With DFT-r2SCAN, we obtain for La₉In₂Sn (P4/mmm, No. 123) an electrons per atom (filled shells, La 5d) of 2.3, a band centre from the Fermi level (filled shells, La 5d) of -1.10 eV, an electrons per atom (filled shells, La 4f) of 0.1, a band centre from the Fermi level (filled shells, La 4f) of -0.79 eV, an electrons per atom (filled shells, In 5s) of 1.2 and a band centre from the Fermi level (filled shells, In 5s) of -5.15 eV. With DFT-r2SCAN, we obtain for K₂AmTe₃O₁₂ (R3̄m, No. 166) an electrons per atom (filled shells, Te 5s) of 0.7, a band centre from the valence band top (filled shells, Te 5s) of -10.55 eV, an electrons per atom (filled shells, Te 5p) of 1.2, a band centre from the valence band top (filled shells, Te 5p) of -6.55 eV, an electrons per atom (filled shells, O 2p) of 5.0 and a band centre from the valence band top (filled shells, O 2p) of -3.23 eV. Calculations on Sc₂InSn₂ (P4/mbm, No. 127) with DFT-r2SCAN yield an electrons per atom (filled shells, Sn 5s) of 1.3, a band centre from the Fermi level (filled shells, Sn 5s) of -8.07 eV, an electrons per atom (filled shells, Sn 5p) of 3.0 and a band centre from the Fermi level (filled shells, Sn 5p) of -3.20 eV. Calculations on RbGa₂P₅O₁₆ (Pc, No. 7) with DFT-r2SCAN yield an electrons per atom (filled shells, Rb 4p) of 6.0, a band centre from the valence band top (filled shells, Rb 4p) of -8.25 eV, an electrons per atom (filled shells, Ga 4s) of 0.5, a band centre from the valence band top (filled shells, Ga 4s) of -7.54 eV, an electrons per atom (filled shells, Ga 4p) of 0.8 and a band centre from the valence band top (filled shells, Ga 4p) of -5.34 eV. With DFT-r2SCAN, we obtain for LiSi₂B (P4₂/nmc, No. 137) an electrons per atom (filled shells, Si 3p) of 2.8, a band centre from the valence band top (filled shells, Si 3p) of -4.08 eV, an electrons per atom (filled shells, B 2p) of 3.0 and a band centre from the valence band top (filled shells, B 2p) of -3.89 eV. Calculations on Pd₅Zn (C2/m, No. 12) with DFT-r2SCAN yield an electrons per atom (filled shells, Pd 4d) of 9.4, a band centre from the Fermi level (filled shells, Pd 4d) of -2.51 eV, an electrons per atom (filled shells, Zn 3d) of 10 and a band centre from the Fermi level (filled shells, Zn 3d) of -6.97 eV. Calculations on ScHfCu2Sn2 (P3m1) with DFT-r2SCAN yield an electrons per atom (filled shells, Sn 5s) of 1.4, a band centre from the Fermi level (filled shells, Sn 5s) of -8.51 eV, an electrons per atom (filled shells, Sn 5p) of 3.3 and a band centre from the Fermi level (filled shells, Sn 5p) of -3.39 eV. Calculations on Y₂Rh₅InSi₂ (P4/mbm, No. 127) with DFT-r2SCAN yield an electrons per atom (filled shells, Y 4d) of 2.0, a band centre from the Fermi level (filled shells, Y 4d) of -3.30 eV, an electrons per atom (filled shells, Rh 4d) of 8.4, a band centre from the Fermi level (filled shells, Rh 4d) of -3.09 eV, an electrons per atom (filled shells, In 5s) of 1.1 and a band centre from the Fermi level (filled shells, In 5s) of -6.52 eV.